InGaZnO4 in a low-density amorphous state at 5.24 g/cm³, O atom (neighbours Ga at 1.79 Å (which has 4 O), Ga at 1.87 Å (5 O), Zn at 1.91 Å (4 O)), quenched structure 3, no defects by r²SCAN (remark: not checked against measurements; a learned potential made the glass) => initial-state O 1s core-level binding energy shift relative to the O average in the defect-free film -0.49 eV
methylated amorphous SiO2 with 2.8 Si-CH3/nm² and 1.4 OH/nm² (model of SiOCH), tricarbonyl(trimethylenemethane)ruthenium adsorbed on a full inhibitor layer of acetic acid (bound by AcOH + OH* → C2H3O2* + H2O; 0.7 per nm²), A = 1.45 nm² per cell by ωB97M-V//r²SCAN+rVV10 (remark: not checked against measurements; one patch of a glass that a learned potential made; the slab may have a lower form) => adsorption energy for molecular (undissociated) adsorption, negative if favorable -0.56 eV